Computed values

CsRbTiF6 [P3m1, trigonal] by DFT-PBEsol → E_form -3.30 eV per atom
Ga3ScO6 [R3, rhombohedral], R3 atomic arrangement with 39% mixed pairs by MACE-MPA-0+D3(BJ) (machine-learned potential) → E_form -2.47 eV per atom
ErCoGe3 [Cmmm, orthorhombic] by DFT-PBE (remark: 4f levels left out) → calculated gap between occupied and unoccupied bands at the sampled k-points (may overestimate the band gap, reported as 0 below 0.1 eV) 0.00 eV
beta-silver bismuth selenide, under uniaxial strain of -1.5% in the [0001] direction by DFT-PBE → energy difference ΔE with respect to the unstrained lattice 0.721 meV/atom, stress along the uniaxial loading direction (positive for tension) -0.597 GPa
GeSi5C6 [P3m1, trigonal], under uniaxial strain of -1.5% in the [11-20] direction by DFT-PBEsol → avg. transverse strain εT 0.228 %
YGa2AlN4 [Pm, monoclinic] by WC → calculated E_gap 1.70 eV
TaV3C4 [P-6m2] by DFT-PBE → ρ_calc 6.941 g/cc, mean NN distance 2.026 angstrom, unit-cell parameter a 3.550 angstrom, unit-cell edge length c 8.370 angstrom, average distance from the V site to its 5 nearest neighbors 2.058 angstrom
Ta2O5 (tantalum pentoxide) [Pmmn, orthorhombic] by r2SCAN+D3(BJ) → hole effective mass (harmonic mean over directions) 2.261 mₑ